Computed values

Q: What does DFT (r2SCAN) give for Ti3AlC(001)/m-HfO2(001)/Ti3AlC(001) stack with an interstitial F (4.1 Å inside the electrode from interface 1, 7.5×10¹³ per cm²) (remark: one site in one model)?
A: The minimum bond length at the F atom (F–Al bond) is 1.9 angstrom and the Bader effective charge of the F atom (negative = electrons gained) is -0.99 e.